Calculated properties

Formula  Symmetry  System  Method  Remark  Surface energy γ [J m⁻²]
Au2 Sn3(10-11) surface  R-3c, rhombohedral  11.7 Å film  TM  doubtful: it includes the strain energy of another functional's geometry  0.56
Y3InS  Cmcm  (100) surface, 7.8 Å film  PET-OMat-S (machine-learned potential)  -  1.00
Bi1 In1 Sn3(100) surface  P2_1/m, monoclinic  7.7 Å film  HSE12s+SOC  doubtful: it includes the strain energy of another functional's geometry  0.28
Ti4NbCo5  P4/mmm  (101) surface, 11.4 Å film  PET-OMat-S (machine-learned potential)  -  2.21
MnCo2Ga8  Cmmm  (110) surface, 6.4 Å film  r2SCAN  doubtful: it includes the strain energy of another functional's geometry  1.21
KAgF3  Pnma  (001) surface, 12.0 Å film  HISS  doubtful: it includes the strain energy of another functional's geometry  0.07
In1 O1 Sc1(10-11) surface  R-3m, rhombohedral  11.8 Å film  GAM  doubtful: it includes the strain energy of another functional's geometry  0.80
Co1 Cu2(111) surface  Fm-3m, cubic  15.6 Å film  PBEsol  -  1.21